DFT results

| Compound | Space group | experiment | Method | Result |
|---|---|---|---|---|
| TaTiMo2 | Cmmm | - | r2SCAN | ρ_calc 10.73 g/cm^3; mean nearest-neighbor separation 2.701 angstrom; lattice parameter along the a axis 3.218 angstrom; lattice parameter b 4.629 angstrom; lattice constant c 8.743 angstrom; mean distance between the titanium site and the 8 closest atoms 2.753 angstrom |
| Al4AsSb3 | I-42m | - | r2SCAN | ρ_calc 4.110 g/cm^3; mean nearest-neighbor separation 2.557 angstrom; lattice parameter along the a axis 6.053 angstrom; lattice constant c 12.09 angstrom; Al–neighbour distance averaged over the 4 closest atoms 2.622 angstrom |
| PtNiO4 | C2/m | - | r2SCAN+D3(BJ) | ρ_calc 8.211 g/cm^3; mean nearest-neighbor separation 1.901 angstrom; lattice parameter along the a axis 9.906 angstrom; lattice parameter b 2.958 angstrom; lattice constant c 5.108 angstrom; angle β between the conventional lattice vectors a and c 120.8 ° |
| Sn3Ge3S2Te4 | Cm | - | PBEsol | ρ_calc 6.018 g/cm^3; lattice parameter b 4.181 angstrom; angle β between the conventional lattice vectors a and c 108.9 °; S–neighbour distance averaged over the 3 closest atoms 2.686 angstrom |
| ZrGe | Fm-3m | - | r2SCAN | ρ_calc 6.647 g/cm^3; mean nearest-neighbor separation 2.735 angstrom; lattice parameter along the a axis 5.471 angstrom; mean distance between the germanium site and the 6 closest atoms 2.735 angstrom |
| NbTaRuC | P-6m2 | - | r2SCAN | ρ_calc 11.66 g/cm^3; mean nearest-neighbor separation 2.322 angstrom; lattice parameter along the a axis 3.064 angstrom; lattice constant c 13.56 angstrom; mean distance between the tantalum site and the 3 closest atoms 2.172 angstrom |
| Ta3Pt2 | Fmmm | - | r2SCAN | ρ_calc 18.28 g/cm^3; mean nearest-neighbor separation 2.740 angstrom; Pt–neighbour distance averaged over the 9 closest atoms 2.808 angstrom |
| Ta2HfAl9 | Fmmm | - | r2SCAN | ρ_calc 6.746 g/cm^3; mean nearest-neighbor separation 2.713 angstrom; lattice parameter along the a axis 5.460 angstrom; lattice parameter b 8.621 angstrom; lattice constant c 16.38 angstrom; mean distance between the hafnium site and the 12 closest atoms 2.848 angstrom |
| AgNiSb2 | P-3m1 | - | r2SCAN | ρ_calc 8.272 g/cm^3; mean nearest-neighbor separation 2.662 angstrom; lattice parameter along the a axis 4.132 angstrom; lattice constant c 5.566 angstrom; mean distance between the silver site and the 8 closest atoms 2.892 angstrom |
| LaSc2In2N5 | C2/m | - | r2SCAN | ρ_calc 6.563 g/cm^3; mean nearest-neighbor separation 2.264 angstrom; lattice parameter along the a axis 10.87 angstrom; lattice parameter b 3.343 angstrom; lattice constant c 8.322 angstrom; angle β between the conventional lattice vectors a and c 117.8 ° |
| ordered Ag2SnSe0.5S1.5Te | P1 | - | r2SCAN | ρ_calc 5.458 g/cm^3; mean nearest-neighbor separation 2.521 angstrom; lattice parameter along the a axis 7.158 angstrom; lattice parameter b 7.291 angstrom; lattice constant c 7.307 angstrom; Se–neighbour distance averaged over the 4 closest atoms 2.634 angstrom |
| BaLa2Hg3 | P4/mmm | - | r2SCAN | ρ_calc 8.896 g/cm^3; mean nearest-neighbor separation 3.394 angstrom; lattice parameter along the a axis 3.972 angstrom; lattice constant c 12.03 angstrom; mean distance between the barium site and the 8 closest atoms 3.637 angstrom |
| ordered AlSb0.4As0.6 | Cm | - | r2SCAN | ρ_calc 3.952 g/cm^3; mean nearest-neighbor separation 2.501 angstrom; lattice parameter along the a axis 13.79 angstrom; lattice parameter b 4.155 angstrom; lattice constant c 10.17 angstrom; angle β between the conventional lattice vectors a and c 119.6 ° |
| BaSrCo3O5 | Amm2 | - | PBEsol | ρ_calc 5.959 g/cm^3; mean nearest-neighbor separation 2.001 angstrom; lattice parameter along the a axis 3.803 angstrom; lattice parameter b 3.764 angstrom; lattice constant c 18.75 angstrom; mean distance between the cobalt site and the 4 closest atoms 1.862 angstrom |
| TaWSe3Te | P3m1 | - | r2SCAN+D3(BJ) | ρ_calc 8.963 g/cm^3; mean nearest-neighbor separation 2.594 angstrom; lattice parameter along the a axis 3.427 angstrom; lattice constant c 13.29 angstrom; mean distance between the tantalum site and the 6 closest atoms 2.665 angstrom |
| CdSiCl6 | R-3 | - | r2SCAN | ρ_calc 3.283 g/cm^3; mean nearest-neighbor separation 2.281 angstrom; lattice parameter along the a axis 6.102 angstrom; lattice constant c 16.62 angstrom; mean first-shell distance at the Cl site 2.226 angstrom |
| ZrHfS3Se | P3m1 | - | r2SCAN+rVV10 | ρ_calc 5.284 g/cm^3; mean nearest-neighbor separation 2.575 angstrom; lattice parameter along the a axis 3.682 angstrom; lattice constant c 11.90 angstrom; mean distance between the hafnium site and the 6 closest atoms 2.603 angstrom |
| YAlO3 | Pnma | density 5.35 g/cm³ (orthorhombic perovskite), a = 3.68 Å (perovskite, pseudocubic one-formula cell, on the paper's own axes) | HSE06 | ρ_calc 5.373 g/cm^3; mean nearest-neighbor separation 1.970 angstrom; lattice parameter along the a axis 5.328 angstrom; lattice parameter b 7.360 angstrom; lattice constant c 5.166 angstrom; Al–neighbour distance averaged over the 6 closest atoms 1.908 angstrom |
| Ta2WVC4 | Cmmm | - | r2SCAN | ρ_calc 12.80 g/cm^3; mean nearest-neighbor separation 2.176 angstrom; lattice parameter along the a axis 6.189 angstrom; lattice parameter b 8.748 angstrom; lattice constant c 3.090 angstrom; mean distance between the vanadium site and the 6 closest atoms 2.167 angstrom |
| ScGaAl | P4/nmm | - | r2SCAN | ρ_calc 4.300 g/cm^3; mean nearest-neighbor separation 2.731 angstrom; lattice parameter along the a axis 3.946 angstrom; lattice constant c 7.028 angstrom; mean distance between the scandium site and the 9 closest atoms 2.952 angstrom |
| AgIn2Sb | Cm | - | PBEsol | ρ_calc 8.110 g/cm^3; mean nearest-neighbor separation 3.001 angstrom; lattice parameter along the a axis 5.660 angstrom; lattice parameter b 3.149 angstrom; lattice constant c 10.56 angstrom; angle β between the conventional lattice vectors a and c 92.07 ° |
| ordered ZrPtSn0.5Si0.5 | R3m | - | r2SCAN | ρ_calc 9.793 g/cm^3; mean nearest-neighbor separation 2.640 angstrom; lattice parameter along the a axis 4.414 angstrom; lattice constant c 21.68 angstrom; mean distance between the tin site and the 4 closest atoms 2.745 angstrom |
| PtAuAl4 | P4/mmm | - | r2SCAN | ρ_calc 7.829 g/cm^3; mean nearest-neighbor separation 2.557 angstrom; Au–neighbour distance averaged over the 8 closest atoms 2.624 angstrom; Pt–neighbour distance averaged over the 8 closest atoms 2.543 angstrom |
| CsLiCdTeSe | C2221 | - | HSE06 | ρ_calc 4.755 g/cm^3; mean nearest-neighbor separation 2.943 angstrom; lattice parameter along the a axis 6.449 angstrom; lattice parameter b 15.48 angstrom; lattice constant c 6.419 angstrom; Te–neighbour distance averaged over the 4 closest atoms 2.868 angstrom |
| SrBePH | P3m1 | - | r2SCAN | ρ_calc 3.487 g/cm^3; mean nearest-neighbor separation 1.886 angstrom; lattice parameter along the a axis 3.897 angstrom; lattice constant c 4.656 angstrom; mean distance between the strontium site and the 3 closest atoms 2.331 angstrom |
| YPd6Si | P4/mmm | - | r2SCAN | ρ_calc 9.985 g/cm^3; mean nearest-neighbor separation 2.708 angstrom; lattice parameter along the a axis 4.039 angstrom; lattice constant c 7.701 angstrom; mean distance between the silicon site and the 12 closest atoms 2.725 angstrom |
| Sn2Pb3S3Se2 | R-3m | - | r2SCAN | ρ_calc 6.870 g/cm^3; mean nearest-neighbor separation 2.968 angstrom; lattice parameter along the a axis 4.238 angstrom; lattice constant c 51.90 angstrom; mean distance between the tin site and the 6 closest atoms 2.966 angstrom |
| SiGe2P4 | Fd-3m | - | r2SCAN | ρ_calc 3.818 g/cm^3; mean nearest-neighbor separation 2.341 angstrom; lattice parameter along the a axis 10.11 angstrom; Ge–neighbour distance averaged over the 4 closest atoms 2.472 angstrom; Si–neighbour distance averaged over the 4 closest atoms 2.289 angstrom |
| NbFeIrNi | P2/m | - | r2SCAN | ρ_calc 12.39 g/cm^3; mean nearest-neighbor separation 2.661 angstrom; Nb–neighbour distance averaged over the 12 closest atoms 2.666 angstrom |
| ordered AgBTe0.5SSe0.5 | C2 | - | HSE06 | ρ_calc 5.698 g/cm^3; mean nearest-neighbor separation 2.151 angstrom; lattice parameter along the a axis 10.33 angstrom; lattice parameter b 5.489 angstrom; lattice constant c 6.102 angstrom; angle β between the conventional lattice vectors a and c 121.1 ° |
| SnPtS2Se2 | P-6m2 | - | r2SCAN+rVV10 | ρ_calc 6.776 g/cm^3; mean nearest-neighbor separation 2.593 angstrom; lattice parameter along the a axis 3.634 angstrom; lattice constant c 11.48 angstrom; mean distance between the platinum site and the 6 closest atoms 2.539 angstrom |
| Y3Mg2In | P4/mmm | - | r2SCAN | ρ_calc 4.377 g/cm^3; mean nearest-neighbor separation 3.271 angstrom; lattice parameter along the a axis 3.803 angstrom; lattice constant c 11.28 angstrom; mean distance between the magnesium site and the 8 closest atoms 3.288 angstrom |